Calculated properties

NbMnCl6 (P-31c, No. 163), u: 6.0, double counting: following, bands: pbesol, kelvin: 600 | PBEsol+DMFT at 600 K with U = 6 eV, paramagnetic | DMFT bandgap E_g in the PM phase 0.5 eV | largest PM-state long-lived site magnetic moment along one axis calculated with DMFT 4.85 Bohr magnetons | max. local √⟨m_z²⟩ (DMFT) 4.86 Bohr magnetons
Zr2InC MAX phase (P63/mmc) | PBEsol | smallest principal value of the phonon-limited resistivity tensor at 300 K 10.51 μΩ cm | electrical resistivity anisotropy ratio (max/min) 5.20 | electron-phonon resistivity at 77 K in the Ziman approximation 1.92 μΩ cm | temperature coefficient of the phonon-limited resistivity at 300 K 0.393 % per K | τ_Drude(300 K) 24.3 fs | Drude plasma frequency ω_p from PBEsol 3.74 eV
CaAgBi (P63mc) | r2SCAN+rVV10 | bulk elastic modulus 53 GPa
Zr3BN (Cmcm, No. 63) | linear response in r2SCAN | electron-phonon coupling strength 0.50
RbCO2N3(010) surface (Pm, No. 6) | r²SCAN | γ_surf 0.14 J m⁻²
NbSeSCl2 (P-1, No. 2) | HSE06 | calculated energy band gap 2.27 eV
purple bronze Mo6TlO17 | G0W0@r2SCAN | reduction in band dispersion at E_F by G₀W₀ corrections to r²SCAN -13 % | G0W0 occupied bandwidth (r2SCAN starting point) 0.95 eV | Fermi-level renormalisation factor Z from single-shot GW on r²SCAN 0.641
ordered Hf0.75Zr0.25C (Pm-3m, No. 221) | PBEsol | G 186 GPa | E 445 GPa